Calculated properties

Task: estimate the PBEsol result for Nb4IrCu3 (P4/mmm, No. 123).
Answer: cell volume per atom 14.8 Å3/atom

Q: What does PBE+D2 give for hcp elemental magnesium (P6_3/mmc, No. 194) (+1.5% uniaxial strain along [11-20])?
A: The density of electronic states g(E) within roughly 0.2 eV on either side of the Fermi level is 0.397 states/eV per atom and the uniaxial tensile stress (negative in compression) is 0.122 GPa.

Q: What does LAK give for NiPd (Pm-3m, No. 221)?
A: The density of electronic states g(E) within roughly 0.2 eV on either side of the Fermi level is 0.933 states/eV per atom, the average band velocity magnitude at EF is 3.986 10⁵ m/s, the spin polarisation of the electronic states near the Fermi level is -79.41 % and the highest spin magnetic moment among all atomic sites is 1.015 μB.

Q: What does PBE give for BeO (F-43m) (-0.8% biaxial strain in the (111) plane)?
A: The static relative permittivity is 7.1.
As measured, unstrained BeO (P63mc) has a static permittivity of 6.4 (ceramic, 298 K).